We ran MACE-MPA-0 (machine-learned potential) on the In1 Sn1 Zr1(001) surface in Cmcm, no. 63 (4.2 Å thin film) and found that its surface energy is 0.9 J/m².

We ran MACE-MPA-0 (machine-learned potential) on the Al2 In3 P1 Sb4(010) surface in Cm, no. 8 (6.6 Å thin film) and found that its surface energy is 0.4 J/m².

When the Ca1 Pt4 Sn2 Y1(11-20) surface in P-6m2, no. 187 (9.0 Å thin film) is calculated with PET-MAD-S 1.6 (machine-learned potential), the surface energy is 1.2 J/m².

We ran r²SCAN on the (100) face of rhodium(III) oxide(II) (10.8 Å thin film) and found that its surface energy is 1.6 J/m².

We ran MACE-MPA-0 (machine-learned potential) on the Sn1 V7(100) surface in I4/mmm, no. 139 (6.4 Å thin film) and found that its surface energy is 2.1 J/m².

We ran HSE on the Co4 Ni5(100) surface in I4/mmm, no. 139 (3.7 Å thin film) (remark: doubtful: it includes the strain energy of another functional's geometry) and found that its surface energy is 1.9 J/m².

When the Cd2 Hg1 Te3(010) surface in Cc, no. 9 (6.9 Å thin film) is calculated with GGA-PBEsol, the surface energy is 0.2 J/m².

We ran HSE on the Ni3 Pd1(10-10) surface in R-3m, no. 166 (5.9 Å thin film) (remark: doubtful: it includes the strain energy of another functional's geometry) and found that its surface energy is 1.6 J/m².

When the Ag1 Sb1 Se3(100) surface in C2/m, no. 12 (13.6 Å thin film) is calculated with HSE12s (remark: doubtful: it includes the strain energy of another functional's geometry), the surface energy is 0.3 J/m².

When the Mg2 Pb1 S3(11-20) surface in P-3m1, no. 164 (5.7 Å thin film) is calculated with HSE, the surface energy is 0.8 J/m².

When the (001) surface of Ba2PdO3 in Immm (6.6 Å film) is calculated with r²SCAN, the surface energy is 0.5 J/m².

We ran EAM (force field) on the Ag1 Al4 Co2(11-20) surface in R-3m, no. 166 (4.2 Å thin film) and found that its surface energy is 1.4 J/m².

We ran GGA-PBEsol on the Ba8 Cu1 Ga2(001) surface in C2/m, no. 12 (15.0 Å thin film) and found that its surface energy is 0.5 J/m².

We ran MS-PBEl on the Ca1 Si1 Sr1(110) surface in F-43m, no. 216 (12.9 Å thin film) (remark: doubtful: it includes the strain energy of another functional's geometry) and found that its surface energy is 0.6 J/m².

When the Co1 Ni1 Si2 V2(11-20) surface in R-3m, no. 166 (7.6 Å thin film) is calculated with r²SCAN, the surface energy is 1.8 J/m².

We ran N12 on the Al1 Y2 Zn1(110) surface in P4/mmm, no. 123 (10.0 Å thin film) (remark: doubtful: it includes the strain energy of another functional's geometry) and found that its surface energy is 1.3 J/m².

We ran LDA on the (001) face of vanadium tetraphosphide (VP4) in C2/c, no. 15 (8.1 Å thin film) (remark: doubtful: it includes the strain energy of another functional's geometry) and found that its surface energy is 1.3 J/m².

We ran N12 on the Cs2 Sb1(010) surface in Pnma, no. 62 (9.5 Å thin film) (remark: doubtful: it includes the strain energy of another functional's geometry) and found that its surface energy is 0.2 J/m².

When the Mo3 W4(11-20) surface in R3m, no. 160 (6.7 Å thin film) is calculated with r²SCAN, the surface energy is 3.4 J/m².

We ran GGA-PBEsol on the Co1 Y3(100) surface in Pnma, no. 62 (3.4 Å thin film) and found that its surface energy is 1.2 J/m².

We ran CHGNet 0.3.0 (machine-learned potential) on the Ni1 Pt1(001) surface in I41/amd, no. 141 (7.6 Å thin film) and found that its surface energy is 1.4 J/m².

We ran HSE on the O5 Pb1 Ti2(100) surface in Pmmn, no. 59 (3.7 Å thin film) and found that its surface energy is 0.5 J/m².

We ran PET-OMat-S (machine-learned potential) on the Ir1 Ni3(110) surface in P4/mmm, no. 123 (5.5 Å thin film) and found that its surface energy is 2.4 J/m².

When the Ag2 Co1 Cu3(10-10) surface in P-3m1, no. 164 (4.6 Å thin film) is calculated with HSE (remark: doubtful: it includes the strain energy of another functional's geometry), the surface energy is 1.2 J/m².